Relaxed structures from a DFT study of NiCl adsorbed on Si-terminated NiSi2(111) precovered with 8.7 Cl per nm²

They can include metastable forms and reference structures, such as a clean host or a free molecule. Learned potentials proposed many of the starting structures, and made any amorphous part.

A slab (Cl11Ni37Si72), relaxed in rev-vdW-DF2 with the first 54 atoms held:
120
Lattice="11.5344 0 0 -5.7672 9.9891 0 0 0 27.5" pbc="T T F"
Si 0 2.22 6
Si 3.845 2.22 6
Si 7.69 2.22 6
Si -1.922 5.55 6
Si 1.922 5.55 6
Si 5.767 5.55 6
Si -3.845 8.879 6
Si 0 8.879 6
Si 3.845 8.879 6
Ni 1.922 1.11 6.785
Ni 5.767 1.11 6.785
Ni 9.612 1.11 6.785
Ni 0 4.44 6.785
Ni 3.845 4.44 6.785
Ni 7.69 4.44 6.785
Ni -1.922 7.769 6.785
Ni 1.922 7.769 6.785
Ni 5.767 7.769 6.785
Si 0 0 7.57
Si 3.845 0 7.57
Si 7.69 0 7.57
Si -1.922 3.33 7.57
Si 1.922 3.33 7.57
Si 5.767 3.33 7.57
Si -3.845 6.659 7.57
Si 0 6.659 7.57
Si 3.845 6.659 7.57
Si 1.922 1.11 9.139
Si 5.767 1.11 9.139
Si 9.612 1.11 9.139
Si 0 4.44 9.139
Si 3.845 4.44 9.139
Si 7.69 4.44 9.139
Si -1.922 7.769 9.139
Si 1.922 7.769 9.139
Si 5.767 7.769 9.139
Ni 0 0 9.924
Ni 3.845 0 9.924
Ni 7.69 0 9.924
Ni -1.922 3.33 9.924
Ni 1.922 3.33 9.924
Ni 5.767 3.33 9.924
Ni -3.845 6.659 9.924
Ni 0 6.659 9.924
Ni 3.845 6.659 9.924
Si 0 2.22 10.709
Si 3.845 2.22 10.709
Si 7.69 2.22 10.709
Si -1.922 5.55 10.709
Si 1.922 5.55 10.709
Si 5.767 5.55 10.709
Si -3.845 8.879 10.709
Si 0 8.879 10.709
Si 3.845 8.879 10.709
Si -1.892 3.31 12.297
Si 1.943 3.307 12.284
Si 5.809 3.306 12.312
Si -3.826 6.639 12.299
Si 0.015 6.651 12.285
Si 3.875 6.652 12.284
Si -5.753 9.98 12.288
Si -1.896 9.983 12.299
Si 1.954 9.972 12.297
Ni -1.884 5.527 13.049
Ni 1.944 5.537 12.973
Ni -3.821 8.866 12.983
Ni 0.039 8.857 13.049
Ni 0.026 2.208 13.05
Ni 3.865 2.219 13.057
Ni 7.755 2.182 13.076
Ni 5.777 5.532 13.057
Ni 3.868 8.863 13.05
Si 5.788 1.093 13.79
Si 7.715 4.43 13.79
Si -1.903 7.758 13.826
Si 1.938 1.095 13.87
Si 9.675 1.073 13.947
Si 0.025 4.406 13.89
Si 3.858 4.431 13.895
Si 1.964 7.764 13.89
Si 5.787 7.763 13.87
Si 1.931 5.544 15.241
Si -3.806 8.857 15.335
Si 0.041 2.187 15.512
Si 3.812 2.22 15.545
Si 7.703 2.212 15.541
Si -1.892 5.562 15.518
Si 5.75 5.577 15.545
Si 0.004 8.846 15.518
Si 3.893 8.859 15.512
Ni 5.768 1.111 16.016
Ni 7.688 4.438 16.015
Ni 1.934 1.027 16.142
Ni -1.93 7.773 16.086
Ni 5.845 7.8 16.142
Ni 9.581 1.127 16.224
Ni 0.019 4.431 16.156
Ni 3.84 4.442 16.173
Ni 1.939 7.756 16.155
Si 5.772 3.326 16.923
Si -1.938 3.414 16.952
Si -3.823 6.638 16.957
Si -1.893 9.98 16.957
Si 1.841 9.96 16.952
Si 1.893 3.235 17.241
Si -0.067 6.698 17.233
Si 3.912 6.731 17.241
Ni 1.923 5.549 17.436
Si -5.073 9.588 17.551
Cl 10.489 0.603 18.282
Cl 4.307 0.345 18.938
Cl 7.622 6.086 18.938
Cl 5.802 3.309 18.987
Cl -1.938 3.507 19.02
Cl 1.761 9.911 19.02
Cl -0.781 7.11 19.129
Cl 1.731 2.469 19.157
Cl 4.495 7.255 19.157
Cl -4.322 9.155 19.43
Cl 1.922 5.55 19.591

A slab (Cl11Ni37Si72), relaxed in rev-vdW-DF2 with the first 54 atoms held:
120
Lattice="11.5344 0 0 -5.7672 9.9891 0 0 0 27.5" pbc="T T F"
Si 0 2.22 6
Si 3.845 2.22 6
Si 7.69 2.22 6
Si -1.922 5.55 6
Si 1.922 5.55 6
Si 5.767 5.55 6
Si -3.845 8.879 6
Si 0 8.879 6
Si 3.845 8.879 6
Ni 1.922 1.11 6.785
Ni 5.767 1.11 6.785
Ni 9.612 1.11 6.785
Ni 0 4.44 6.785
Ni 3.845 4.44 6.785
Ni 7.69 4.44 6.785
Ni -1.922 7.769 6.785
Ni 1.922 7.769 6.785
Ni 5.767 7.769 6.785
Si 0 0 7.57
Si 3.845 0 7.57
Si 7.69 0 7.57
Si -1.922 3.33 7.57
Si 1.922 3.33 7.57
Si 5.767 3.33 7.57
Si -3.845 6.659 7.57
Si 0 6.659 7.57
Si 3.845 6.659 7.57
Si 1.922 1.11 9.139
Si 5.767 1.11 9.139
Si 9.612 1.11 9.139
Si 0 4.44 9.139
Si 3.845 4.44 9.139
Si 7.69 4.44 9.139
Si -1.922 7.769 9.139
Si 1.922 7.769 9.139
Si 5.767 7.769 9.139
Ni 0 0 9.924
Ni 3.845 0 9.924
Ni 7.69 0 9.924
Ni -1.922 3.33 9.924
Ni 1.922 3.33 9.924
Ni 5.767 3.33 9.924
Ni -3.845 6.659 9.924
Ni 0 6.659 9.924
Ni 3.845 6.659 9.924
Si 0 2.22 10.709
Si 3.845 2.22 10.709
Si 7.69 2.22 10.709
Si -1.922 5.55 10.709
Si 1.922 5.55 10.709
Si 5.767 5.55 10.709
Si -3.845 8.879 10.709
Si 0 8.879 10.709
Si 3.845 8.879 10.709
Si -1.908 3.32 12.311
Si 1.958 3.299 12.28
Si 5.795 3.333 12.288
Si 0.003 6.631 12.266
Si 3.886 6.648 12.278
Si -3.83 6.662 12.283
Si -5.737 9.962 12.305
Si -1.889 9.969 12.279
Si 1.94 9.972 12.305
Ni 3.889 2.207 13.042
Ni 1.959 5.527 12.961
Ni 0.025 8.823 13.02
Ni 0.048 2.205 13.074
Ni 7.69 2.226 13.073
Ni -1.929 5.55 13.066
Ni 5.799 5.551 13.053
Ni 3.875 8.841 13.063
Ni -3.798 8.877 13.052
Si 9.624 1.086 13.758
Si 0.001 4.456 13.813
Si 5.78 1.048 13.873
Si 1.978 1.093 13.908
Si 3.897 4.426 13.86
Si 7.692 4.45 13.947
Si 1.947 7.736 13.886
Si 5.828 7.757 13.938
Si -1.908 7.753 13.977
Si 1.939 5.5 15.219
Si 3.88 2.147 15.443
Si 0.034 8.752 15.401
Si -3.763 8.917 15.448
Si 7.658 2.142 15.527
Si -0.012 2.206 15.501
Si -1.973 5.592 15.529
Si 5.799 5.568 15.506
Si 3.877 8.783 15.531
Ni 9.601 1.042 15.98
Ni -0.028 4.452 16.05
Ni 5.769 0.947 16.143
Ni 3.884 4.402 16.107
Ni 1.882 1.158 16.202
Ni 7.665 4.316 16.218
Ni 1.944 7.723 16.175
Ni 5.854 7.776 16.23
Ni -1.898 7.802 16.341
Si 11.459 -0.001 16.946
Si 9.668 3.229 16.885
Si 1.896 3.373 16.917
Si 5.677 3.143 16.979
Si 1.968 9.918 16.958
Si -0.14 6.561 17.333
Si 3.969 6.672 17.259
Ni 1.935 5.593 17.375
Si -3.827 7.353 17.635
Si -1.249 9.662 17.626
Cl 2.813 0.836 18.276
Cl 7.616 5.293 18.284
Cl 9.755 3.069 18.944
Cl 8.127 0.065 18.98
Cl 11.33 0.248 18.992
Cl 1.867 3.818 19.047
Cl 5.56 3.01 19.055
Cl -0.643 6.195 19.334
Cl 4.34 6.77 19.32
Cl -3.771 7.996 19.62
Cl -0.608 9.377 19.575

A slab (Cl11Ni37Si72), relaxed in rev-vdW-DF2 with the first 54 atoms held:
120
Lattice="11.5344 0 0 -5.7672 9.9891 0 0 0 27.5" pbc="T T F"
Si 0 2.22 6
Si 3.845 2.22 6
Si 7.69 2.22 6
Si -1.922 5.55 6
Si 1.922 5.55 6
Si 5.767 5.55 6
Si -3.845 8.879 6
Si 0 8.879 6
Si 3.845 8.879 6
Ni 1.922 1.11 6.785
Ni 5.767 1.11 6.785
Ni 9.612 1.11 6.785
Ni 0 4.44 6.785
Ni 3.845 4.44 6.785
Ni 7.69 4.44 6.785
Ni -1.922 7.769 6.785
Ni 1.922 7.769 6.785
Ni 5.767 7.769 6.785
Si 0 0 7.57
Si 3.845 0 7.57
Si 7.69 0 7.57
Si -1.922 3.33 7.57
Si 1.922 3.33 7.57
Si 5.767 3.33 7.57
Si -3.845 6.659 7.57
Si 0 6.659 7.57
Si 3.845 6.659 7.57
Si 1.922 1.11 9.139
Si 5.767 1.11 9.139
Si 9.612 1.11 9.139
Si 0 4.44 9.139
Si 3.845 4.44 9.139
Si 7.69 4.44 9.139
Si -1.922 7.769 9.139
Si 1.922 7.769 9.139
Si 5.767 7.769 9.139
Ni 0 0 9.924
Ni 3.845 0 9.924
Ni 7.69 0 9.924
Ni -1.922 3.33 9.924
Ni 1.922 3.33 9.924
Ni 5.767 3.33 9.924
Ni -3.845 6.659 9.924
Ni 0 6.659 9.924
Ni 3.845 6.659 9.924
Si 0 2.22 10.709
Si 3.845 2.22 10.709
Si 7.69 2.22 10.709
Si -1.922 5.55 10.709
Si 1.922 5.55 10.709
Si 5.767 5.55 10.709
Si -3.845 8.879 10.709
Si 0 8.879 10.709
Si 3.845 8.879 10.709
Si 1.937 3.287 12.294
Si 5.807 3.315 12.294
Si 9.607 3.31 12.276
Si -0.012 6.635 12.272
Si 3.873 6.644 12.29
Si -3.816 6.657 12.302
Si -5.734 9.978 12.299
Si -1.877 9.965 12.311
Si 1.957 9.964 12.271
Ni 7.708 2.172 13.033
Ni 1.901 5.522 12.982
Ni 5.816 5.536 13.042
Ni 0.057 8.836 13.044
Ni 3.884 8.865 13.03
Ni -0.019 2.213 13.06
Ni 3.893 2.196 13.064
Ni -1.922 5.515 13.055
Ni -3.794 8.874 13.068
Si 1.915 1.119 13.834
Si 3.879 4.443 13.796
Si 5.804 1.058 13.899
Si -0.02 4.422 13.943
Si 7.716 4.383 13.927
Si -1.87 7.733 13.873
Si 1.98 7.771 13.924
Si 5.811 7.756 13.874
Si 9.618 1.085 13.969
Si 1.969 5.558 15.238
Si 7.681 2.113 15.417
Si 3.956 8.864 15.425
Si -0.073 2.244 15.518
Si 3.86 2.226 15.494
Si -1.918 5.491 15.506
Si 5.844 5.553 15.502
Si 0.102 8.846 15.472
Si -3.792 8.871 15.528
Ni 3.899 4.472 16.033
Ni 1.891 1.152 16.07
Ni -1.843 7.73 16.118
Ni 5.698 1.092 16.174
Ni 7.705 4.327 16.208
Ni 0.088 4.508 16.227
Ni 2.088 7.811 16.237
Ni 5.844 7.768 16.155
Ni 9.581 1.07 16.307
Si -2.031 9.964 16.938
Si 2.058 3.291 16.994
Si 5.716 3.38 16.968
Si -3.769 6.605 17.022
Si 0.053 0.019 17.057
Si 0.118 6.903 17.234
Si 4.096 6.617 17.259
Ni 2.055 5.594 17.378
Si 8.98 2.943 17.633
Si 2.578 9.596 17.624
Cl 6.48 0.479 18.226
Cl -0.818 4.048 18.285
Cl 3.533 0.03 19.005
Cl 5.381 3.303 19.008
Cl 0.291 0.316 19.1
Cl 2.154 3.735 19.107
Cl -3.561 6.579 19.084
Cl 4.637 6.444 19.268
Cl -0.079 7.186 19.304
Cl 8.46 2.606 19.631
Cl 3.085 9.169 19.585

A slab (Cl11Ni37Si72), relaxed in rev-vdW-DF2 with the first 54 atoms held:
120
Lattice="11.5344 0 0 -5.7672 9.9891 0 0 0 27.5" pbc="T T F"
Si 0 2.22 6
Si 3.845 2.22 6
Si 7.69 2.22 6
Si -1.922 5.55 6
Si 1.922 5.55 6
Si 5.767 5.55 6
Si -3.845 8.879 6
Si 0 8.879 6
Si 3.845 8.879 6
Ni 1.922 1.11 6.785
Ni 5.767 1.11 6.785
Ni 9.612 1.11 6.785
Ni 0 4.44 6.785
Ni 3.845 4.44 6.785
Ni 7.69 4.44 6.785
Ni -1.922 7.769 6.785
Ni 1.922 7.769 6.785
Ni 5.767 7.769 6.785
Si 0 0 7.57
Si 3.845 0 7.57
Si 7.69 0 7.57
Si -1.922 3.33 7.57
Si 1.922 3.33 7.57
Si 5.767 3.33 7.57
Si -3.845 6.659 7.57
Si 0 6.659 7.57
Si 3.845 6.659 7.57
Si 1.922 1.11 9.139
Si 5.767 1.11 9.139
Si 9.612 1.11 9.139
Si 0 4.44 9.139
Si 3.845 4.44 9.139
Si 7.69 4.44 9.139
Si -1.922 7.769 9.139
Si 1.922 7.769 9.139
Si 5.767 7.769 9.139
Ni 0 0 9.924
Ni 3.845 0 9.924
Ni 7.69 0 9.924
Ni -1.922 3.33 9.924
Ni 1.922 3.33 9.924
Ni 5.767 3.33 9.924
Ni -3.845 6.659 9.924
Ni 0 6.659 9.924
Ni 3.845 6.659 9.924
Si 0 2.22 10.709
Si 3.845 2.22 10.709
Si 7.69 2.22 10.709
Si -1.922 5.55 10.709
Si 1.922 5.55 10.709
Si 5.767 5.55 10.709
Si -3.845 8.879 10.709
Si 0 8.879 10.709
Si 3.845 8.879 10.709
Si -1.895 3.311 12.309
Si 1.947 3.314 12.297
Si 5.791 3.33 12.295
Si 0.014 6.61 12.274
Si 3.877 6.633 12.287
Si -3.831 6.662 12.287
Si -5.747 9.968 12.299
Si -1.901 9.977 12.271
Si 1.957 9.97 12.292
Ni -1.929 5.536 13.041
Ni 1.95 5.529 13.037
Ni 5.805 5.546 13.041
Ni 0.021 8.827 12.969
Ni 0.045 2.197 13.084
Ni 3.873 2.2 13.054
Ni 7.702 2.222 13.056
Ni 3.873 8.833 13.053
Ni -3.804 8.895 13.052
Si 5.793 1.062 13.804
Si 9.628 1.077 13.792
Si 3.887 4.442 13.825
Si 0.003 4.451 13.823
Si 1.957 1.106 13.912
Si 7.707 4.429 13.935
Si -1.92 7.728 13.907
Si 1.963 7.728 13.886
Si 5.814 7.75 13.903
Si 0.034 8.754 15.232
Si -3.8 8.932 15.43
Si 7.692 2.094 15.524
Si 0.006 2.212 15.53
Si 3.868 2.182 15.453
Si -1.96 5.542 15.504
Si 1.957 5.535 15.492
Si 5.853 5.542 15.485
Si 3.892 8.781 15.523
Ni 5.761 0.989 16.046
Ni 9.627 1.013 16.02
Ni 3.912 4.423 16.061
Ni -0.002 4.471 16.054
Ni 1.905 1.169 16.239
Ni 7.701 4.268 16.213
Ni -1.996 7.728 16.223
Ni 1.983 7.702 16.183
Ni 5.891 7.75 16.19
Si -1.833 3.209 16.909
Si 5.707 3.169 16.934
Si 1.927 3.465 16.934
Si 3.937 6.617 17.026
Si -1.792 9.887 16.976
Si 5.709 9.95 16.961
Si 2.03 9.952 17.183
Si -0.067 6.507 17.297
Ni 0.08 8.774 17.43
Si -3.836 7.261 17.623
Cl 7.634 5.21 18.294
Cl 2.818 0.825 18.44
Cl 11.354 0.09 19.013
Cl 5.576 2.91 18.988
Cl -1.628 3.082 18.954
Cl 1.967 3.711 18.991
Cl 3.976 6.647 19.101
Cl 8.222 0.373 19.159
Cl -0.319 5.985 19.283
Cl -0.468 9.211 19.503
Cl -3.664 7.899 19.595

A slab (Cl10Ni36Si72), relaxed in rev-vdW-DF2 with the first 54 atoms held:
118
Lattice="11.5344 0 0 -5.7672 9.9891 0 0 0 27.5" pbc="T T F"
Si 0 2.22 6
Si 3.845 2.22 6
Si 7.69 2.22 6
Si -1.922 5.55 6
Si 1.922 5.55 6
Si 5.767 5.55 6
Si -3.845 8.879 6
Si 0 8.879 6
Si 3.845 8.879 6
Ni 1.922 1.11 6.785
Ni 5.767 1.11 6.785
Ni 9.612 1.11 6.785
Ni 0 4.44 6.785
Ni 3.845 4.44 6.785
Ni 7.69 4.44 6.785
Ni -1.922 7.769 6.785
Ni 1.922 7.769 6.785
Ni 5.767 7.769 6.785
Si 0 0 7.57
Si 3.845 0 7.57
Si 7.69 0 7.57
Si -1.922 3.33 7.57
Si 1.922 3.33 7.57
Si 5.767 3.33 7.57
Si -3.845 6.659 7.57
Si 0 6.659 7.57
Si 3.845 6.659 7.57
Si 1.922 1.11 9.139
Si 5.767 1.11 9.139
Si 9.612 1.11 9.139
Si 0 4.44 9.139
Si 3.845 4.44 9.139
Si 7.69 4.44 9.139
Si -1.922 7.769 9.139
Si 1.922 7.769 9.139
Si 5.767 7.769 9.139
Ni 0 0 9.924
Ni 3.845 0 9.924
Ni 7.69 0 9.924
Ni -1.922 3.33 9.924
Ni 1.922 3.33 9.924
Ni 5.767 3.33 9.924
Ni -3.845 6.659 9.924
Ni 0 6.659 9.924
Ni 3.845 6.659 9.924
Si 0 2.22 10.709
Si 3.845 2.22 10.709
Si 7.69 2.22 10.709
Si -1.922 5.55 10.709
Si 1.922 5.55 10.709
Si 5.767 5.55 10.709
Si -3.845 8.879 10.709
Si 0 8.879 10.709
Si 3.845 8.879 10.709
Si -1.901 3.315 12.307
Si 1.958 3.314 12.281
Si 5.796 3.326 12.287
Si -3.827 6.65 12.282
Si 0.014 6.625 12.277
Si 3.879 6.637 12.29
Si -5.728 9.963 12.291
Si -1.883 9.971 12.269
Si 1.948 9.967 12.307
Ni 3.885 2.205 13.037
Ni 1.959 5.524 13.026
Ni 0.024 8.83 13.007
Ni 3.893 8.845 13.048
Ni -3.791 8.871 13.028
Ni 0.054 2.197 13.055
Ni 7.697 2.215 13.075
Ni -1.924 5.542 13.065
Ni 5.798 5.539 13.057
Si 9.642 1.086 13.758
Si 0.013 4.447 13.8
Si 1.956 7.738 13.838
Si 1.978 1.08 13.889
Si 5.774 1.053 13.87
Si 3.894 4.417 13.866
Si 7.7 4.436 13.944
Si 5.841 7.753 13.908
Si -1.903 7.749 13.96
Si 3.855 2.15 15.429
Si 1.957 5.526 15.43
Si 0.049 8.764 15.387
Si -3.75 8.91 15.422
Si 7.659 2.114 15.53
Si 0.01 2.199 15.47
Si 5.823 5.547 15.504
Si -1.965 5.574 15.531
Si 3.908 8.793 15.508
Ni 9.616 1.042 15.979
Ni -0.007 4.447 16.032
Ni 5.747 0.94 16.139
Ni 3.891 4.4 16.124
Ni 1.974 7.711 16.103
Ni 1.88 1.137 16.174
Ni 7.676 4.288 16.223
Ni 5.888 7.761 16.186
Ni -1.894 7.797 16.316
Si -1.843 3.219 16.871
Si 1.912 3.441 16.869
Si 5.707 9.963 16.934
Si 5.681 3.123 16.972
Si 0.064 6.609 17.025
Si 3.909 6.629 17.02
Si 1.965 9.908 16.955
Si -3.815 7.333 17.617
Si -1.293 9.655 17.618
Cl 2.799 0.904 18.287
Cl 7.651 5.27 18.287
Cl -1.619 3.161 18.931
Cl 8.07 0.175 18.977
Cl 11.283 0.166 18.98
Cl 5.559 3.012 19.049
Cl 0.236 6.144 19.049
Cl 3.981 6.6 19.096
Cl -0.649 9.265 19.547
Cl -3.779 7.97 19.607
